{"formula": "OH-terminated α-Al2O3(0001) with a bridging-OH coverage of 15.3 per nm²", "case": "reaction O-Hf(NEtMe)3* + H2O → O-Hf(NEtMe)2(OH)* + HNEtMe (co-reactant's ligand exchange; following O-H* + Hf(NEtMe)4 → O-Hf(NEtMe)3* + HNEtMe; the grafted Hf is bonded to one O and two OH of the surface), surface cell area 1.37 nm²", "xc": "ωB97M-V//r²SCAN+rVV10", "remark": "r2SCAN+rVV10 missed its lab check on barriers", "Ea from the adsorbed state [eV]": 0.99, "transition-state energy relative to the separated reactants [eV]": 0.38, "energy barrier of the reverse surface reaction, from adsorbed products [eV]": 1.66}
{"formula": "zincblende Ga0.75Sc0.25N with 2.08% In cation substitution", "case": "0 GPa, Ga35Sc12InN48 quasirandom supercell, single configuration", "xc": "LDA", "remark": "not checked against measurements", "cell parameter a [angstrom]": 4.554}
{"formula": "an isolated pair of neutral Mn and I atoms", "case": "lowest electronic state found, classical scattering by the repulsive part of the potential, by centre-of-mass energy", "xc": "scalar-relativistic PBE0", "remark": "not checked against measurements", "momentum-transport cross section for collisions at 100 eV [Å²]": 4.62, "momentum-transport cross section for collisions at 300 eV [Å²]": 2.86, "momentum-transport cross section for collisions at 1000 eV [Å²]": 1.50, "momentum-transport cross section for collisions at 3000 eV [Å²]": 0.787}
{"formula": "amorphous SiO2 surface bearing 4.1 OH per square nanometer", "case": "etch step (*O)SiF3 + HCOOH(g) → *OH + SiF3(OCHO)(g) (HCOOH breaking the last Si-O back bond; once the site has reacted with 2 HF), scission of the 1.60 Å bond at the Si with starting bonds Si-F 1.56, 1.57, 1.57 Å and Si-O 1.60 Å, in-plane cell area 1.45 nm²", "xc": "RPBE//r²SCAN+rVV10", "remark": "r2SCAN+rVV10 missed its lab check on barriers; a higher saddle may lie on the way; one patch of a glass that a learned potential made; one site of one small amorphous model; the saddle covers only a later part of the step; the surface is metastable, as it has a lower form", "Ea (from the adsorbed state) [eV]": 0.77, "transition-state energy relative to the separated reactants [eV]": 0.86}
{"formula": "IrOCl4⁺(g) dissociating from its rearranged geometry to IrCl4⁺(g) and O(g)", "xc": "ωB97M-V//ωB97X-D3(BJ)", "remark": "not checked against measurements", "D(0 K) [eV]": 2.26}
{"formula": "O dangling bond (backed by one Hf) with F in place of the O near the interface of amorphous HfO2 on monolayer WSe2", "case": "depth in a-HfO2 = 1.3 Å, relative to interface 1", "xc": "HISS", "remark": "one site in one model; not checked against measurements", "passivation reaction energy (negative if exothermic) exchanging atoms with F2 molecules and O2 molecules (Fermi level at mid-gap of monolayer WSe2) [eV]": -3.18}
{"formula": "amorphous GaZnO_x (Ga/Zn = 2/1)", "case": "Zn atom (with a share of the trapped electrons; neighbours O at 1.83 and 2.14 Å; nearest metal Ga at 2.35 Å; 1.29 Å from the defect) at an O vacancy (charge 0; the missing O was bonded to 1 Ga and 2 Zn; nearest metals Zn at 1.3 Å, Ga at 1.8 Å, Zn at 2.8 Å, Ga at 3.0 Å and Zn at 3.1 Å)", "xc": "r²SCAN ΔSCF", "remark": "not checked against measurements; a learned potential made the glass; includes a lasting rearrangement of the glass", "Zn 2p binding energy relative to the average for zinc in the defect-free film [eV]": 0.03}
{"formula": "In-Ga-Zn oxide (amorphous, 4:2:3 metal atomic ratio)", "case": "In atom (bonded to 5 O and 1 H; to 6 O without the defect; 1.94 Å from the defect) at an O vacancy holding one H (charge -1; as H on metal; the missing O was bonded to 2 In and 1 Ga; nearest metals Ga at 1.7 Å, In at 2.1 Å, Zn at 2.7 Å, In at 3.4 Å and Zn at 3.5 Å)", "xc": "r²SCAN", "remark": "not checked against measurements; a learned potential made the glass; it may ionize in a larger cell; metals trap two of the electrons, and in HSE06 such forms are almost never as stable as charge +1; includes a lasting rearrangement of the glass; without the cell's charged background, about 0.2 eV higher per unit of positive charge; with the core hole its sign may differ", "In 1s binding energy shift without final-state effects, relative to the In average in the defect-free film [eV]": 0.53, "initial-state In 1s core-level binding energy shift relative to the same atom in the defect-free structure [eV]": 0.52}
{"formula": "gas-phase reaction AlH2(hfac) → Al(hfac) + H2", "case": "hfac: hexafluoroacetylacetonate", "xc": "transition-state theory on ωB97M(2)//ωB97M-V with Lindemann falloff", "remark": "the same calculation in ωB97M-V missed its lab check on main-group rates; the program warned about an electronic state", "log10(k_uni/s⁻¹) at 300 °C, 100 Pa N2 buffer gas": -17.0}
{"formula": "ML SnS (SnS structure)", "case": "at -4% biaxial strain, in a form with the cell's two metals shifted opposite ways, on the polar form's lattice", "xc": "r²SCAN", "remark": "not checked against measurements", "energy measured from that of the polar phase [meV per 4-atom cell]": 62.16}
{"formula": "monoclinic Ga2O3", "case": "H_i-C_O complex, net charge -1, at the O lattice position having 3 Ga atoms 1.84 to 1.94 Å away", "xc": "r²SCAN", "remark": "such values missed their lab check", "mean initial-state O 1s binding energy shift of 2 atoms at 3.5 Å from the defect centre, relative to the pristine crystal [eV]": -0.41}
{"formula": "In-Ga-Zn oxide (amorphous, 10:1:1 metal atomic ratio)", "case": "O atom (bonded to 3 In; 2.96 Å from the defect) at an O vacancy holding one H (charge -1; as H on metal; the missing O was bonded to 3 In; nearest metals In at 2.1 Å, In at 2.2 Å, In at 2.4 Å, Ga at 2.9 Å and In at 3.5 Å)", "xc": "r²SCAN", "remark": "not checked against measurements; a learned potential made the glass; it may ionize in a larger cell; metals trap two of the electrons, and in HSE06 such forms are almost never as stable as charge +1; includes a lasting rearrangement of the glass; without the cell's charged background, about 0.2 eV higher per unit of positive charge; with the core hole its sign may differ", "O 1s binding energy shift without final-state effects, relative to the O average in the defect-free film [eV]": -0.03, "initial-state O 1s core-level binding energy shift relative to the same atom in the defect-free structure [eV]": -0.04}